Q: What does r²SCAN+rVV10 give for a 2-atom In cluster on β-Si3N4(10-10) with 4.5 NH2 and 4.5 NH per nm² (lowest form found, unreacted with the surface) (remark: this method missed its lab check)?
A: The per-atom dissociation energy of the supported cluster into isolated adatoms is 0.40 eV, the E_(N−1) + E1 − EN (adsorbed clusters and isolated adatom) is 0.81 eV and the cluster binding energy per atom with respect to atoms in vacuum (> 0 if bound) is 1.29 eV.